## aqueous half-reaction [CeF5(H2O)2]⁻ + e⁻ ⇌ [CeF5]²⁻ + 2 H2O
LC-ωPBE-D3(BJ)/SMD//B3LYP-D4 with no outer waters and a literature proton hydration energy results
remark: the same calculation in ωB97M-V/SMD missed its lab check; the method's mean absolute error on like measurements is 0.44 V
E⁰ vs. standard hydrogen electrode: 0.61 V

## half-cell reaction [Ge(OH)5]⁻ + 2 H⁺ + 2 e⁻ ⇌ [Ge(OH)3]⁻ + 2 H2O (aqueous)
r2SCAN-D4/SMD//B3LYP-D4 with no outer waters results
remark: the same calculation in ωB97M-V/SMD missed its lab check; the method's mean absolute error on like measurements is 0.26 V
E⁰ vs. standard hydrogen electrode: -0.24 V

## aqueous half-reaction [Ce(H2O)9]⁴⁺ + e⁻ ⇌ [Ce(H2O)8]³⁺ + H2O
r2SCAN-D4/SMD//B3LYP-D4 with no outer waters and a literature proton hydration energy results
remark: the same calculation in ωB97M-V/SMD missed its lab check; the method's mean absolute error on like measurements is 0.26 V; Ce's f orbital was held fixed, which can move it by several kJ/mol
E⁰ vs. standard hydrogen electrode: 1.81 V

## aqueous half-reaction [Cu(OH)(H2O)5]⁺ + H⁺ + e⁻ ⇌ [Cu(H2O)4]⁺ + 2 H2O
PBE0-D3(BJ)/SMD//B3LYP-D4 with no outer waters results
remark: the same calculation in ωB97M-V/SMD missed its lab check; the method's mean absolute error on like measurements is 0.38 V
E⁰ vs. standard hydrogen electrode: 0.89 V